the Ir3Zn(11-20) surface [P-6m2] (5.4 Å film) was studied in DFT (r2SCAN) (remark: doubtful: it includes the strain energy of another functional's geometry), where its γ_surf equals 2.67 J m-2.
Within DFT (r2SCAN), the (010) surface of V5Mo [C2/m] (8.5 Å film) is found to have a γ_surf of 2.69 J m-2.
the SrCuPtGe2(100) surface [I-4m2] (10.7 Å film) was studied in HISS (remark: doubtful: it includes the strain energy of another functional's geometry), where its γ_surf equals 0.95 J m-2.
The (100) surface of NdScO3 [Pnma] (5.7 Å film) was studied in rigid-ion Morse (force field), where its γ_surf equals 1.42 J m-2.
the Ta2W5(0001) surface [R-3m] (19.3 Å film) was studied in rMS-RPBEl (remark: doubtful: it includes the strain energy of another functional's geometry), where its γ_surf equals 3.66 J m-2.
The (11-20) surface of MgYPd4Sn2 [R-3m] (11.5 Å film) was studied in SG4 (remark: doubtful: it includes the strain energy of another functional's geometry), where its γ_surf equals 1.15 J m-2.
Within DFT (LDA), the Co3Si(010) surface [Cmcm] (3.7 Å film) (remark: doubtful: it includes the strain energy of another functional's geometry) is found to have a γ_surf of 3.56 J m-2.
Within r2SCAN+SOC, the (110) surface of ScAu [Pm-3m] (14.2 Å film) (remark: doubtful: it includes the strain energy of another functional's geometry) is found to have a γ_surf of 1.23 J m-2.